Simulation summary

Within DFT (PBEsol), the (11$\bar{2}$0) surface plane of NiCo$_{3}$Ir (space group R3m) (3.8-Å-thick slab) is found to have a D(E) averaged from about 0.2 eV below to about 0.2 eV above E$_{F}$ of 1.460 states/eV per atom, a spin polarization near the Fermi level of -49.19 % and a maximum site-projected spin moment of 1.949 μB.
Within r2SCAN meta-GGA, a neutral ruthenium-on-titanium antisite (site 2 of 2) in Ru$_{4}$WTi$_{3}$ (space group R$\bar{3}$m) (supercell size: 32 atoms) is found to have an average outward displacement of the defect's nearest neighbors of 0.110 Å and a max. displacement of host atoms of 0.402 Å.